Calculated properties

Ag$_2$MgSbS$_4$ (I$\bar{4}$) by r2SCAN+rVV10 -> field gradient Vzz (Mg) -0.04 ×10²¹ V/m², field gradient's asymmetry (Mg) 0.00, quadrupole coupling size (Mg) 0.208 MHz, highest NQR line (Mg) 0.062 MHz, field gradient Vzz (Sb) -1.28 ×10²¹ V/m², field gradient's asymmetry (Sb) 0.00